Simulation summary

Crystal  System  Method  Remark  Log10 of the net rate per site in s⁻¹, ignoring competing reactions (150 °C)  Log10 of the net rate per site in s⁻¹, ignoring competing reactions (250 °C)  Log10 of the net rate per site in s⁻¹, ignoring competing reactions (350 °C)
methylated amorphous SiO2 (a model of SiOCH), with 2.8 Si-CH3 and 1.4 OH per nm²  reaction C-H* + RuO4 → C-(RuO4·H)* at a full inhibitor layer of HCOOH (bound by HCOOH + OH* → CHO2* + H2O; 1.4 per nm²), less one molecule per cell,, 1.45 nm² cell, gas at 10 Pa  transition-state theory on r2SCAN+rVV10  not checked against measurements; one patch of a glass that a learned potential made; the product can fall back, so it assumes a further step that takes 1 s; the slab may have a lower form; with estimated vibrations  -8.9  -7.2  -6.7